DFT results

O vacancy with Mg in place of Hf beside it near the interface of amorphous HfO2 on amorphous In2O3, within non-crystalline In2O3, 0.6 Å from interface no. 1
functional: HSE
remark: one site in one model; one charge is only metastable; the glass itself may hold the carrier; a nearby site is lower; a lower state of another sort isn't counted; this method missed its lab check
thermodynamic charge-state transition energy (0/-2) measured from the valence band top of amorphous In2O3: 2.76 eV